First-principles data

When InAlO3 (R3c) is calculated with PET-MAD-S 1.6+D3(BJ) (machine-learned potential), the cell volume per atom is 10.1 A^3/atom.
When IrCoNi2Si4 (Pm) (+2.4% biaxial strain in the (001) plane, other dimensions held) is calculated with PBE, the DOS near E$_F$ (about ±0.2 eV) is 0.379 states/eV per atom, the energy difference ΔE with respect to the unstrained lattice is 18.41 meV atom⁻¹ and the direction-averaged in-plane stress σ$_{ip}$ (positive for tension) is 9.034 GPa.